According to r2SCAN+rVV10 on rescaled rev-vdW-DF2 geometries, F_Cu in Cu(111) (site depth 2.1 Å) (remark: the same calculation in rev-vdW-DF2 missed its lab check on pure metals) has a formation energy of substitutional F on the Cu site relative to HF(g) − 1/2 H2(g) and Cu(s) of 1.72 eV and a ΔE_seg (this site minus the equivalent site at 4.1 Å depth) of -0.13 eV.